DFT results

crystal & space group & theory & result \\
\hline
C22H16O & P-1 & r2SCAN+rVV10 shifted to the HSE06 gap & refractive index (589 nm, nearly ⊥ bc plane) 1.69; RI at 589 nm (vibration direction 10° from b) 2.10; n at 589 nm along the indicatrix axis 9° from the crystallographic c axis 2.54 \\
Nd3RuO7 & Amm2 & r2SCAN shifted to the HSE06 gap & index of refraction for a-polarized light (589 nm) 2.42; index of refraction for b-polarized light (589 nm) 2.43; refractive index n_c at 589 nm 2.39 \\
TlAgTiBr6 & P312 & r2SCAN+rVV10 shifted to the HSE06 gap & n_⊥c (λ = 589 nm) 2.43; refractive index n_c at 589 nm 2.54 \\
NaAcTe2O8 & I-4 & r2SCAN shifted to the HSE06 gap & n_⊥c (λ = 589 nm) 1.89; refractive index n_c at 589 nm 1.87 \\
Cs3RbRe2O8 & C2/m & r2SCAN shifted to the HSE06 gap & refractive index at 589 nm for light polarized at 41° to a 1.78; index of refraction for b-polarized light (589 nm) 1.84; n at 589 nm along the indicatrix axis 39° from the crystallographic c axis 1.92 \\
C11H9NO2 & P-1 & r2SCAN+rVV10 shifted to the HSE06 gap & RI at 589 nm (vibration direction 28° from b) 1.55; refractive index at 589 nm for light polarized at 42° to a 1.89; n at 589 nm along the indicatrix axis 33° from the crystallographic c axis 3.32 \\
CsRb2GeF7 & P4/mbm & r2SCAN shifted to the HSE06 gap & n_⊥c (λ = 589 nm) 1.46; refractive index n_c at 589 nm 1.47 \\
Li2SrThCl8 & P2/m & r2SCAN+rVV10 shifted to the HSE06 gap & refractive index at 589 nm for light polarized at 43° to a 1.71; index of refraction for b-polarized light (589 nm) 1.74; n at 589 nm along the indicatrix axis 40° from the crystallographic c axis 1.76 \\
C8H16F4O2Te & P-1 & r2SCAN+rVV10 shifted to the HSE06 gap & RI at 589 nm (vibration direction 47° from b) 1.58; refractive index at 589 nm for light polarized at 32° to a 1.61; n at 589 nm along the indicatrix axis 39° from the crystallographic c axis 1.64 \\
Tl3BSe3 & P21/m & r2SCAN shifted to the HSE06 gap + SOC & n at 589 nm along the indicatrix axis 28° from the crystallographic c axis 3.40; index of refraction for b-polarized light (589 nm) 4.06; refractive index at 589 nm for light polarized at 35° to a 4.19 \\
RbAgCuBr6 & Cm & r2SCAN+rVV10 shifted to the HSE06 gap & refractive index at 589 nm for light polarized at 32° to a 1.47; n at 589 nm along the indicatrix axis 21° from the crystallographic c axis 2.67; index of refraction for b-polarized light (589 nm) 1.79 \\
InCrF3 & C2/m & r2SCAN+U+rVV10 shifted to the HSE06 gap & index of refraction for b-polarized light (589 nm) 2.43; n at 589 nm along the indicatrix axis 17° from the crystallographic c axis 1.88; refractive index at 589 nm for light polarized at 51° to a 2.63 \\
Sr5Mn3O12F & P63/m & r2SCAN+U shifted to the HSE06 gap & n_⊥c (λ = 589 nm) 1.96; refractive index n_c at 589 nm 1.95 \\
Rb2KSnF8 & P2/m & r2SCAN shifted to the HSE06 gap & index of refraction for a-polarized light (589 nm) 1.37; index of refraction for b-polarized light (589 nm) 1.38; refractive index n_c at 589 nm 1.49 \\
KCeVCl6 & P-31c & r2SCAN+U+rVV10 shifted to the HSE06 gap & n_⊥c (λ = 589 nm) 1.67; refractive index n_c at 589 nm 1.63 \\
NaAgTcF6 & P-31c & r2SCAN shifted to the HSE06 gap & n_⊥c (λ = 589 nm) 1.62; refractive index n_c at 589 nm 1.61 \\